DFT results

crystal; space group; system; theory; result; expt.
Na3InCl6; P-31c; -; r2SCAN+rVV10; "density 2.65 g/cc; ΔE vs. competing phases -5 meV/atom; cohesive energy 3.27 eV per atom"; -
ZnRh2O4; Fd-3m; (311) surface; r²SCAN; specific surface energy 1.87 J/m2; -
Ba3Sb2O8; R-3m; -; AFQMC on cohesion (against r2SCAN); auxiliary-field quantum Monte Carlo correction to the cohesive energy -0.03 eV per atom; -
Zr3Co(010) surface; Cmcm; -; r²SCAN; E_vac − EF 3.79 eV; -
LiMnFeO4; Imma; -; derived from the RPA on the spins' coupling (on r2SCAN+U's orbitals); RPA stabilisation of the most favourable antiparallel state with respect to the ferromagnet 35 meV per magnetic atom; -
CuMg2InSe4; I-42m; -; r²SCAN; net magnetization 0.00 μB per atom; -
LiV(PO4)F; P-1; -; r2SCAN+U+rVV10; V/N 10.8 Å³ per atom; -
Tc3Ir; P6_3/mmc; -; r²SCAN; "density 14.27 g/cc; ΔE vs. competing phases -73 meV/atom; cohesive energy 6.71 eV per atom; electronic DOS g(EF) 0.95 per eV per atom"; -
Li6ZnCl8; Fm-3m; start: r²SCAN; G0W0 from r2SCAN; "min. Eg^dir (G0W0, r2SCAN start) 7.57 eV; lowest direct bandgap relative to the fundamental bandgap (one-shot GW from r2SCAN) 0.00 eV"; -
Fe2Ir(001) surface; Cmcm; -; r²SCAN; E_vac − EF 4.97 eV; -
quadruple perovskite Cu3Mn4ThO12; -; -; r²SCAN; "maximum atomic magnetic moment μ_max 2.95 μB; magnetic polarization J 0.65 T; Fermi-level spin polarization magnitude 100 %"; saturation moment per atom = 0.645 μB (distorted perovskite, NaMn7O12 type, 4.2 K, magnetisation isotherms)
ZrNiSb; Pnma; -; LDA; B0 161 GPa; -